First-principles data

Task: estimate the HSE06 result for a substitutional fluorine impurity at the oxygen site in monoclinic hafnium oxide [P21/c] (in its lowest form at each charge) (remark: not checked against measurements).
Answer: minimum principal component of the elastic dipole tensor, charge state +1, Fermi level at the valence band maximum (positive for expansion) -3.0 eV, intermediate principal value of the elastic dipole tensor (positive = expansive) for charge state +1, Fermi level at the VBM 1.9 eV and largest eigenvalue of the defect force-dipole tensor at charge +1, with the Fermi level at the valence band edge (positive when the defect expands the lattice) 3.1 eV

Q: What does r2SCAN give for HfO2:Fe (6.25 cat%) in the monoclinic P21/c phase with compensating V_O on 1.56% of sites (stress-free, one quasi-random Hf30Fe2O63 cell) (remark: not checked against measurements)?
A: The pseudocubic lattice parameter, shortest axis is 5.114 angstrom, the intermediate pseudo-cubic cell parameter is 5.159 angstrom and the maximum pseudocubic lattice parameter is 5.293 angstrom.

Task: estimate the LAK ΔSCF on r²SCAN geometries result for a Ga atom (neighbours O at 1.87, 1.89, 2.05 and 2.12 Å; H at 1.56 Å; nearest metal Zn at 2.89 Å; 1.56 Å from the defect) at an O vacancy holding one H (charge -1; as H on metal; the missing O was bonded to 1 In and 3 Ga; nearest metals Ga at 2.0 Å, Ga at 2.2 Å, Ga at 2.5 Å, In at 2.5 Å and In at 2.9 Å) in amorphous InGaZnO4 (a-InGaZnO4) (remark: not checked against measurements; a learned potential made the glass; metals trap two of the electrons, and in HSE06 such forms are almost never as stable as charge +1; without the cell's charged background, about 0.2 eV higher per unit of positive charge).
Answer: ΔE_B(Ga 2p) with respect to the pristine-film Ga average -0.35 eV

Task: estimate the rev-vdW-DF2 result for an ordered monolayer of the carboxylic acid C9H18O2 (R-COOH → RCOO* + H*, R = octyl, H* on a surface anion) on adsorbate-free monoclinic ZrO2(-111) surface (4.51 molecules per nm², 2 per cell) (remark: this kind of calculation missed its lab check; such tilts were far too large).
Answer: mean θ_tilt (tail axis to surface normal) 43.5 °

Task: estimate the HSE06 + Boltzmann transport with a constant mean free path result for ε-tantalum nitride [P-62m] (r2SCAN structure) (remark: the same calculation in r2SCAN missed its lab check; the mean Hall coefficient's sign depends on the scattering that is assumed).
Answer: ordinary R_H (B ∥ a, B → 0, 295 K) -0.148 ×10⁻¹⁰ m³/C, low-field ordinary R_H (295 K, H ∥ c) -3.84 ×10⁻¹⁰ m³/C and ordinary Hall effect (OHE) coefficient averaged over orientations at 295 K (weak field, negative for electrons) -1.38 ×10⁻¹⁰ m³/C

Q: What does HSE06-D3//r²SCAN+rVV10 give for pyridine adsorbed on fluorinated anatase TiO2(101), with 5.2 terminal F and 5.2 bridging F per nm² (coverage 0.86 per nm², intact) (remark: not checked against measurements)?
A: The adsorption energy, negative when adsorption is favourable is -0.72 eV.

Task: estimate the DD-r²SCAN result for Zr on Al's site next to interstitial H in wurtzite AlN [P63mc] (in its lowest form at each charge) (remark: not checked against measurements).
Answer: relaxation volume ΔV_rel of the 0 charge state 11.5 Å^3, rate of change of formation energy with (001) in-plane biaxial tensile strain at charge 0 -255 meV/%, dE_f/dε for uniaxial stress ∥ [100] (ε > 0 in tension, q = 0, min. over orientations) -104 meV/% and rate of change of the formation energy with uniaxial-stress tensile strain along [100], q = 0, highest value over orientations -64 meV/%

Q: What does LAK ΔSCF on r²SCAN geometries give for an O atom (neighbours Ga at 1.88 Å (which has 4 O), Zn at 1.93 Å (4 O), Ga at 1.96 Å (5 O)) in non-crystalline Ga-Zn oxide of metal composition Ga:Zn = 1:1 (defect-free, quenched sample 1) (remark: not checked against measurements; a learned potential made the glass)?
A: The ΔE_B(O 1s) with respect to the pristine-film O average is -0.14 eV.

Task: estimate the PBEsol on HSE06 geometries result for a substitutional silicon impurity at the tin site in rutile tin dioxide [P42/mnm] (charge +1, spin 1/2, about C2v symmetry, nucleus: Sn with 6 O at 2.05 to 2.12 Å, 3.64 Å from the atom with the most spin, mean of 2 alike).
Answer: integrated spin magnetization in the atom's Voronoi volume -0.001 electrons

Q: What does optB86b-vdW give for a 5-layer stack of BN in Ab Ca Ac Cb Bc stacking (sites lettered from the bottom, anions in capitals) (remark: not checked against measurements)?
A: The mean on-site electrostatic potential of layer 2 with respect to that of layer 1 (layers labeled from the bottom) is -114.5 mV, the mean on-site electrostatic potential of layer 3 with respect to that of layer 2 (layers labeled from the bottom) is 1.1 mV, the mean on-site electrostatic potential of layer 4 with respect to that of layer 3 (layers labeled from the bottom) is 139.4 mV and the mean on-site electrostatic potential of layer 5 with respect to that of layer 4 (layers labeled from the bottom) is -19.3 mV.

Task: estimate the B3LYP-D4/C-PCM result for the aqueous cleavage of the In-O bond of In(OH)2(H2O)-OSi(OH)3 (a cluster model of a silicate of In) by water (3 further explicit waters, in pure water, hydrolysis) (remark: this method missed its lab check; the metal has fewer neighbors than in many solids, so may react far more easily than its film; the metal may hold too few waters; ωB97M-V's barriers on metals are below measured ones; forms with a further bridge, which can be much lower, were left out).
Answer: Gibbs free energy at 25 °C of the upper point relative to the lower point (points taken from the ωB97M-V barrier) 35.8 kJ mol⁻¹

Task: estimate the r²SCAN-D4//ωB97X-D3(BJ) result for the gas-phase dissociative ionization e⁻ + SiI4 → SiI3 + I⁺ + 2 e⁻ (remark: not checked against measurements).
Answer: reaction threshold energy from thermochemistry at 0 K 13.03 eV

Task: estimate the r2SCAN result for the Σ11 (441)/(-2-25)[1-10] asymmetric tilt grain boundary in CsCl-type RhAl.
Answer: radius of the largest sphere that contains no nucleus 2.07 angstrom

Task: estimate the rev-vdW-DF2 result for the reaction Co(Me-amd)2(g) → Co(s) + 2 CH3NCNCH3(g) + C2H4(g) + H2(g) (Me-amd: N,N'-dimethylacetamidinate) (remark: this method missed its lab check, putting depositions too far uphill).
Answer: reaction energy (electronic) 2.35 eV, Gibbs free energy change at 200 °C for gaseous reactants and products each at 1 bar -0.10 eV, Gibbs free energy change at 300 °C for gaseous reactants and products each at 1 bar -0.54 eV and Gibbs free energy change at 400 °C for gaseous reactants and products each at 1 bar -0.98 eV

Q: What does harmonic transition-state theory on optB88-vdW//rev-vdW-DF2 give for CH3F* → CH3* + F* on the Si-terminated C54-TiSi2(111) surface (remark: the same calculation in rev-vdW-DF2 missed its lab check on barriers)?
A: The log10 of the forward rate constant in s⁻¹ at 200 °C is 4.3, the log10 of the forward rate constant in s⁻¹ at 300 °C is 5.7, the log10 of the forward rate constant in s⁻¹ at 400 °C is 6.7, the common logarithm of the rate constant of the back reaction in s⁻¹ per site, at 300 °C and unit coverages is -8.3 and the log10 γ at 300 °C, γ = reaction probability per gas-surface collision is -6.4.

Q: What does r2SCAN give for a substitutional calcium impurity at the gallium site in gallium nitride (GaN) (net spin 1 μB at charge 0 and 0 μB at charge -1) (remark: such values missed their lab check)?
A: The effective harmonic phonon energy of the q = 0 potential energy curve in the 0/-1 configuration coordinate diagram is 20 meV, the relaxation energy in charge state -1, from the equilibrium geometry of charge state 0 is 0.22 eV, the Huang-Rhys parameter for charge state -1, from the relaxed geometry of charge state 0 is 4.0, the effective harmonic phonon energy of the q = -1 potential energy curve in the 0/-1 configuration coordinate diagram is 31 meV and the FWHM at 0 K of the luminescence from electron capture by a centre of charge 0 is 0.30 eV.

Q: What does r²SCAN+rVV10 give for polar orthorhombic (Pca21) HfO2 with Ca on 3.12% of the cation sites and compensating vacancies on 1.56% of the O sites ((001) film at -3% biaxial strain, one quasi-random Hf31CaO63 cell, uniform polarization reversal with the polar and spacer layers swapping roles)?
A: The mean distance moved by the anions relative to the cations is 0.580 angstrom and the effective charge of an anion over its travel is -2.06 e.

Q: What does LDA on r²SCAN+rVV10 geometries give for the short-circuited Pt/BaTiO3/Pt heterostructure (tetragonal P4mm film, all layers (001)-oriented) (13 cation planes thick, ending in BaO, fcc Pt strained to fit the film, abrupt single-domain model) (remark: not checked against measurements)?
A: The out-of-plane electric field in the film (negative when opposite to the polarization) is 1.4 MV/cm.

Task: estimate the ωB97M-V//r²SCAN+rVV10 result for the etch step (*O)2Si(OH)2 + HF(g) → (*O)SiF(OH)2 + *OH (HF breaking the Si-O back bond) on OH-terminated a-SiO2, 4.1 OH/nm² (at a site where one Si atom starts bonded to O at 1.60, O at 1.63, O at 1.64, O at 1.64 Å, 1.45 nm² cell) (remark: r2SCAN+rVV10 missed its lab check on barriers; one patch of a glass that a learned potential made; one site of one small amorphous model; the surface is metastable, as it has a lower form).
Answer: energy barrier from the adsorbed state 1.09 eV and TS energy relative to separated reactants 0.45 eV

Task: estimate the r²SCAN+rVV10 result for orthorhombic Pca2_1 HfO2 with La and Sc on 3.12% and 3.12% of the cation sites and compensating V_O on 1.56% of the O sites (stress-free, one quasi-random Hf30LaScO63 cell, uniform polarization reversal with the polar and spacer layers swapping roles).
Answer: mean distance moved by the anions relative to the cations 0.533 angstrom and effective charge of an anion over its travel -1.94 e

Q: What does transition-state theory on optB88-vdW//r²SCAN+rVV10 give for the reaction [C4H9S]* + Ru(C6H6)(chd) → [C4H9S]Ru(C6H6)* + chd (Ru(C6H6)(chd) = (benzene)(1,3-cyclohexadiene)ruthenium) at a full inhibitor layer of butanethiol (bound by BuSH → C4H9S* + ½ H2; 5.7 per nm²), less one molecule per cell, on clean (0001) facet of Ru (1.57 nm² cell, gas at 10 Pa) (remark: not checked against measurements; from a constrained structure, not a true saddle; with estimated vibrations)?
A: The log10 of the rate constant from the adsorbed state in s⁻¹ at 250 °C is -23.3.

Task: estimate the LAK result for Hf2NiP [P21/m] (r2SCAN structure, axes b < a < c).
Answer: ρ·λ (constant-MFP model, with ρ taken as 3/Tr σ) 20.2 ×10⁻¹⁶ Ω m²

Q: What does r²SCAN+rVV10//rev-vdW-DF2 give for MoBr4* + Si* → MoBr3* + SiBr* on Si-terminated Mo3Si(110) (remark: the same calculation in rev-vdW-DF2 missed its lab check; the saddle has no imaginary mode on a rigid slab; the barrier may be too low, as DFT didn't follow the whole path)?
A: The E_act vs. separately adsorbed reactants is 0.53 eV.

Q: What does harmonic transition-state theory on optB88-vdW//rev-vdW-DF2 give for the reaction HiPr-amd* → iPr-amd* + H* on Al/Co-terminated CoAl(110) (HiPr-amd: N,N'-diisopropylacetamidine, iPr-amd: N,N'-diisopropylacetamidinate) (remark: the same calculation in rev-vdW-DF2 missed its lab check on barriers)?
A: The common logarithm of the rate constant of the back reaction in s⁻¹ per site, at 300 °C and unit coverages is 1.4 and the log10 γ at 300 °C, γ = reaction probability per gas-surface collision is 0.0.

Task: estimate the HSE06 result for a substitutional tungsten impurity at the hafnium site in ordered Hf0.5Zr0.5O2 [P-1] (an ordered alloy).
Answer: emission FWHM at room temperature for hole capture in charge state +1 0.65 eV

Task: estimate the r²SCAN+rVV10 result for monoclinic (P21/c) HfO2 with Y on 18.8% of the cation sites and compensating vacancies on 4.69% of the O sites (stress-free, one quasi-random Hf26Y6O61 cell).
Answer: mean Born dynamical charge of Y 3.88 e, mean Born dynamical charge of Hf 5.03 e and mean Born dynamical charge of O -2.52 e

Q: What does B3LYP-D4/C-PCM with no outer waters give for the aqueous species VO2Cl2(OH)²⁻ (trigonal bipyramidal, singlet)?
A: The O–H distance for the bond involving the most positive hydrogen atom is 0.970 angstrom, the zero-point vibrational energy is 55.1 kJ mol⁻¹ and the number of atoms directly bonded to the vanadium atom is 5.

Q: What does HSE06 (partly with r²SCAN force constants) + T-matrix and Boltzmann transport give for a substitutional silicon impurity at the gallium site in α-gallium oxide (charge +1, no free-carrier scattering, 1e20 defects/cm³, averaged over directions) (remark: the same calculation in r2SCAN missed its lab check on dopants that give free carriers; the defect's scattering is probably a little low)?
A: The κ_lat at room temperature with boundary scattering (L = 20 nm) is 5.39 W/mK, the κ_lat at room temperature with boundary scattering (L = 100 nm) is 8.12 W/mK and the κ_lat at room temperature with boundary scattering (L = 1000 nm) is 11.7 W/mK.

Task: estimate the rev-vdW-DF2 on r²SCAN+rVV10 geometries result for the reaction Si-N + H2 → Si-H + H-N of one molecule with one Si-N bond in non-crystalline SiCN hydrogenated to 39 at.% H (cell formula Si36N22C28H54) (at one 1.78 Å bond picked as typical, with the attacked Si bonded to 3 N and 1 C, and the leaving N to 3 Si at angles of 120° and 125° to the bond) (remark: not checked against measurements; the glass is a bond-switching model).
Answer: energy of the unreacted molecule adjacent to the bond vs. the isolated molecule and guest-free glass -0.07 eV

Task: estimate the rev-vdW-DF2 result for the step MoH* + H* ⟶ H2* + Mo* on the Mo(321) slab (remark: this method puts whole depositions too far uphill).
Answer: Δ_rE for separately adsorbed species 1.01 eV

Q: What does rev-vdW-DF2 give for the reaction Rh(acac)(cod)(g) → Rh(s) + CH2CO(g) + 5 C2H2(g) + CO(g) + 7/2 H2(g) (acac: acetylacetonate, cod: 1,5-cyclooctadiene) (remark: this method missed its lab check, putting depositions too far uphill)?
A: The reaction energy (electronic) is 15.59 eV, the Gibbs free energy change at 200 °C for gaseous reactants and products each at 1 bar is 7.02 eV, the Gibbs free energy change at 300 °C for gaseous reactants and products each at 1 bar is 5.53 eV and the Gibbs free energy change at 400 °C for gaseous reactants and products each at 1 bar is 4.02 eV.

Task: estimate the HSE06 on r²SCAN geometries result for a Zn atom (bonded to 4 O at 1.93 to 2.24 Å) in a-InGaZnO (In:Ga:Zn = 1:3:6) (defect-free, quenched sample 1) (remark: such values missed their lab check; a learned potential made the glass).
Answer: ⁶⁷Zn quadrupole coupling C_Q (eQV_zz/h) 36.7 MHz